{"formula": "gaseous GeH2(NHMe2)", "case": "name: (dimethylamine)dihydridogermanium", "xc": "ωB97M-V//ωB97X-D3(BJ)", "Ge 4p character of the excess-electron orbital in the fragmented anion [%]": 99, "root-mean-square (RMS) radius of the attached electron's orbital in the fragmented anion [Å]": 2.0}